compound & symmetry & case & method & remark & surface energy [J/m2] \\
\hline
CaMgP & I4/mmm & (100) surface, 8.2 Å film & r2SCAN+D4 & - & 1.01 \\
Cu2 Mg4 Ni1 & R$\bar{3}$m & (0001) slab, 14.0 Å film & GGA-PBEsol & - & 0.89 \\
Br3 In1 Sn1 & R3c & (11$\bar{2}$0) slab, 15.9 Å film & HSE & doubtful: it includes the strain energy of another functional's geometry & 0.06 \\
Pd2Cu2Sn & C2/m & (001) surface, 13.6 Å film & r2SCAN+SOC & doubtful: it includes the strain energy of another functional's geometry & 1.58 \\
Sc2 Zn1 Zr1 & P4/mmm & (110) slab, 9.0 Å film & SevenNet-l3i5 (machine-learned potential) & - & 0.84 \\
Ni2 Rh1 Te6 & P$\bar{3}$1m & (10$\bar{1}$0) slab, 5.8 Å film & r²SCAN & - & 0.67 \\
Al3 Si2 Y2 & C2/m & (001) slab, 19.3 Å film & MACE-MPA-0 (machine-learned potential) & - & 1.26 \\
Au4 Zn1 & R$\bar{3}$m & (0001) slab, 11.4 Å film & HSE & doubtful: it includes the strain energy of another functional's geometry & 0.82 \\
Cd4 Pb1 Te5 & Imm2 & (100) slab, 4.6 Å film & LDA & doubtful: it includes the strain energy of another functional's geometry & 0.28 \\
Ga1 Pd1 Sc1 & P$\bar{6}$m2 & (11$\bar{2}$0) slab, 10.9 Å film & GGA-PBEsol & - & 1.70 \\
HfAu5 & Cmmm & (100) surface, 13.0 Å film & PET-OMat-S (machine-learned potential) & - & 0.91 \\
Cu2 Si1 Te3 & Cc & (010) slab, 12.5 Å film & HSE & doubtful: it includes the strain energy of another functional's geometry & 0.47 \\
Au1 Ir1 Ti4 & P4/mmm & (110) slab, 8.6 Å film & r2SCAN+SOC & doubtful: it includes the strain energy of another functional's geometry & 2.12 \\
Nb5 Te1 & Cmmm & (010) slab, 13.7 Å film & r2SCAN+SOC & doubtful: it includes the strain energy of another functional's geometry & 2.88 \\
Ni1 Pt8 & I4/mmm & (100) slab, 4.1 Å film & PBEsol+SOC & doubtful & 2.39 \\
Ag4 Al1 Au1 & Cmmm & (100) slab, 7.8 Å film & r²SCAN & - & 1.08 \\
Fe4 Ir1 & I4/m & (110) slab, 4.6 Å film & r²SCAN & doubtful: it includes the strain energy of another functional's geometry & 2.61 \\
Ge1 Rh1 Ru1 Ta1 & I$\bar{4}$m2 & (100) slab, 4.0 Å film & r2SCAN+D3(BJ) & - & 2.71 \\
Al1 Ca6 Zn1 & I4/mmm & (100) slab, 13.2 Å film & PET-OMat-S (machine-learned potential) & - & 0.47 \\
Cu1 Ga1 Sr1 Zn2 & Imm2 & (010) slab, 8.5 Å film & PET-MAD-S 1.6 (machine-learned potential) & - & 0.96 \\
Au2 Pd8 Te1 & C2/m & (100) slab, 6.9 Å film & HSE & doubtful: it includes the strain energy of another functional's geometry & 1.39 \\
B2NP & Pmn21 & (100) surface, 4.3 Å film & MS0 & doubtful: it includes the strain energy of another functional's geometry & 0.77 \\
ordered Ga$_{0.4}$Al$_{0.6}$P$_{0.2}$As$_{0.8}$ & Imm2 & (100) slab, 8.0 Å film & r2SCAN+SOC & doubtful: it includes the strain energy of another functional's geometry & 0.82 \\
scandium(III) telluride & C2/m & (010) slab, 12.2 Å film & PET-MAD-S 1.6 (machine-learned potential) & - & 0.35 \\